{"formula": "monolayer HfOI₂ in the NbOI₂ structure", "case": "structure relaxed starting from a polar configuration", "xc": "DFT-r2SCAN", "remark": "not checked against measurements; it has no polar well", "calculated E_g [eV]": 1.55}
{"formula": "P21/c monoclinic phase of HfO₂ with Ca dopants on 6.25% of cation sites and W co-dopants on 6.25%", "case": "zero external stress, random alloy modelled by one Hf₂₈Ca₂W₂O₆₄ SQS", "xc": "HSE06 on r2SCAN+rVV10 geometries", "remark": "not checked against measurements", "calculated E_g (counting any defect levels) [eV]": 3.84}
{"formula": "Be-doped layered hexagonal Zn₀.₆₇Mg₀.₃₃O (4.17% of cation sites, layers held flat)", "case": "zero external stress, random alloy modelled by one Zn₃₀Mg₁₆Be₂O₄₈ SQS", "xc": "HSE06 on r2SCAN+rVV10 geometries", "remark": "this method missed its lab check", "calculated E_g (counting any defect levels) [eV]": 3.29}
{"formula": "titanium-doped HfO₂, orthorhombic, space group Pbcn (No. 60), 6.25% cation-site doping", "case": "epitaxial constraint: polar phase (001), biaxial strain 0%, orientation of lowest energy for this phase, 1 SQS, Hf₃₀Ti₂O₆₄", "xc": "r2SCAN+rVV10", "remark": "not checked against measurements", "calculated E_g (counting any defect levels) [eV]": 3.79}
{"formula": "2D NbOI₂ (monolayer, NbOI₂ prototype)", "case": "biaxial strain: +1%, starting geometry for relaxation: polar", "xc": "DFT (LDA)", "remark": "not checked against measurements", "calculated E_g [eV]": 0.62}
{"formula": "tetragonal (P42/nmc) ZrO2 with Al on 12.5% of the cation sites and compensating vacancies on 3.12% of the O sites", "case": "clamped to the polar phase's (001) plane at -2% biaxial strain, in its own lowest orientation, one quasi-random Zr28Al4O62 cell", "xc": "DFT-r2SCAN", "remark": "not checked against measurements; the tetragonal cell is distorted, and is tetragonal only on average", "calculated E_g (counting any defect levels) [eV]": 4.27}
{"formula": "antipolar Pbca Hf₀.₅Zr₀.₅O₂ co-doped with 6.25% La and 3.12% Ce on the cation sublattice and charge-compensated by 1.56% vacancies on the O sublattice", "case": "zero external stress, random alloy modelled by one Zr₁₅Hf₁₄La₂CeO₆₃ SQS", "xc": "HSE06 on r2SCAN+rVV10 geometries", "remark": "not checked against measurements", "calculated E_g (counting any defect levels) [eV]": 4.01}
{"formula": "(In, Nb) co-doped BaTiO₃ perovskite (1 In and 1 Nb on Ti sites per 8 f.u.)", "case": "space group Cm, lowest-energy configuration sampled, fully relaxed at zero pressure", "xc": "HSE06 on r2SCAN+rVV10 geometries", "remark": "not checked against measurements", "calculated E_g [eV]": 3.56}
{"formula": "polar orthorhombic (Pca21) ZrO2 with Eu on 6.25% of the cation sites and compensating vacancies on 1.56% of the O sites", "case": "stress-free, one quasi-random Zr30Eu2O63 cell", "xc": "DFT-HSE06", "remark": "not checked against measurements; 4f levels left out", "calculated E_g (counting any defect levels) [eV]": 5.15}
{"formula": "antipolar orthorhombic (Pbca) ZrO2 with Ba on 3.12% of the cation sites and W on 3.12% of the cation sites", "case": "stress-free, one quasi-random Zr30BaWO64 cell", "xc": "DFT-r2SCAN", "remark": "not checked against measurements", "calculated E_g (counting any defect levels) [eV]": 2.56}
{"formula": "Lu-doped layered hexagonal GaN (33.3% of cation sites, layers held flat)", "case": "wz (0001) in-plane lattice, ε_∥ = -2%, 1 SQS, Ga₃₂Lu₁₆N₄₈", "xc": "HSE06 on r2SCAN+rVV10 geometries", "remark": "this method missed its lab check", "calculated E_g (counting any defect levels) [eV]": 2.71}
{"formula": "zinc blende Al0.67Sc0.33N with Zn on 8.33% of the cation sites and Si on 8.33% of the cation sites", "case": "stress-free, one quasi-random Al24Sc16Si4Zn4N48 cell", "xc": "HSE06 on r2SCAN+rVV10 geometries", "remark": "this method missed its lab check", "calculated E_g (counting any defect levels) [eV]": 3.13}